Simulation summary

formula	symmetry	case	theory	result	expt.
CaAuHg3	#107	-	r2SCAN+D3(BJ)-ATM	formation energy -0.35 eV per atom	-
trigonal Se	P3121	-	r2SCAN+D3(BJ)	lowest optical phonon at the zone centre (negative if imaginary) 106.6 cm⁻¹; mean lattice thermal conductivity at 300 K 2.081 W/(m K); lattice thermal conductivity along the c axis at 300 K 4.573 W/(m K); mean lattice thermal conductivity at 300 K with a single isotope of each element 2.120 W/(m K)	thermal conductivity = 2 W/(m K) (298 K), thermal conductivity = 4.52 W/(m K) (gray (trigonal), along c, 298 K)
LaIr2B2N	#139	+1.6% uniaxial strain along [001], other dimensions held	HSE03	lowest optical phonon at the zone centre (negative if imaginary) 100.1 cm⁻¹	-
ordered CaZnSi0.5Ge0.5	#187	-	MS0	density of states within about 0.2 eV of the Fermi level 0.228 states/eV per atom	-
Ca3As2P	#189	-	DFT (LDA)	volume 24.0 Å³ per atom	-
Ga8AsN7	#156	-	PET-OMat-S (machine-learned potential)	energy of mixing from GaN and GaAs in the P63mc structure 157.6 meV/atom	-
ScCoIr2B2	#66	-1% biaxial strain in the (010) plane	PET-OMat-S (machine-learned potential)	energy relative to the unstrained cell 3.550 meV/atom; mean in-plane stress, positive in tension -4.588 GPa	-
HfZr5In3N3	#8	-	DFT-HSE06	density of states within about 0.4 eV of the Fermi level 0.336 states/eV per atom	-
α-ditantalum carbide	#164	-	DFT-r2SCAN	density of states within about 0.2 eV of the Fermi level 0.232 states/eV per atom; Drude plasma energy (mean over directions) 3.806 eV; Drude plasma energy (in the basal plane) 3.662 eV; Drude plasma energy (along c) 4.079 eV; resistivity times mean free path, ρλ (mean over directions) 22.46 10⁻¹⁶ Ω m²; resistivity times mean free path, ρλ (in the basal plane) 24.10 10⁻¹⁶ Ω m²	-
Zn3SbI3	Pm	-	PET-OMAD-S (machine-learned potential)	formation energy -0.45 eV per atom	-
MoTi3CN	#38	-	DFT-r2SCAN	formation energy -0.94 eV per atom	-
CdBe3SeTe3	Amm2	-	DFT-HSE06	volume 23.9 Å³ per atom	-